With DFT-PBEsol, we obtain for monoclinic FeSeO in P2$_1$/c, no. 14 a formation energy of -0.64 eV/atom. Calculations on monoclinic Ta$_2$Ru$_3$ in C2/m, no. 12 with DFT-r2SCAN yield a formation energy of -0.16 eV/atom. With r2SCAN+rVV10, we obtain for triclinic C$_{12}$H$_{12}$Cl$_4$N$_2$Pd in P$\bar{1}$, no. 2 (remark: doubtful: it includes the strain energy of another functional's geometry) a formation energy of -0.23 eV/atom. Calculations on AgTePSe in R3m with SCAN+rVV10 yield a formation energy of 0.16 eV/atom. In the lab, CsO3Cl (R3m) shows a formation enthalpy of -0.82 eV/atom (298 K). Calculations on CsO3Cl in R3m with MACE-MPA-0 (machine-learned potential) yield a formation energy of -0.94 eV/atom. With DFT-HSE06, we obtain for monoclinic Fe$_2$Co$_5$Ni$_5$ in C2/m, no. 12 (remark: doubtful: it includes the strain energy of another functional's geometry) a formation energy of -0.12 eV/atom. Calculations on BaBi2N2 in I4/mmm with PET-MAD-S 1.6 (machine-learned potential) yield a formation energy of 0.32 eV/atom. Calculations on tetragonal CaNi$_2$Al in P4/mmm, no. 123 with r2SCAN+rVV10 yield a formation energy of -0.21 eV/atom. Calculations on monoclinic Mn$_4$Fe$_8$NiPt in C2, no. 5 with MACE-MPA-0 (machine-learned potential) yield a formation energy of 0.02 eV/atom. With PET-MAD-S 1.6 (machine-learned potential), we obtain for rhombohedral In$_7$As$_3$Sb$_4$ in R3, no. 146 a formation energy of -0.28 eV/atom. With PBEsol+D3(BJ), we obtain for cubic Sr$_4$Al$_6$O$_{12}$S in I$\bar{4}$3m, no. 217 a formation energy of -3.05 eV/atom. Calculations on ScHfYTi5 in Amm2 with DFT-PBEsol yield a formation energy of 0.11 eV/atom.